## AlP in F-43m, Frank partial of vacancy type, Burgers vector 1/3⟨111⟩, line along ⟨110⟩, fault plane (111), lowest core structure found, dipole array with cores 19 Å apart
DFT-r2SCAN results
remark: not checked against measurements
shortest Al-P bond (at the Al core): 2.30 Å
longest Al-P bond (at the Al core): 2.54 Å
shortest Al-Al bond (at the Al core): 2.59 Å
longest Al-Al bond (at the Al core): 2.70 Å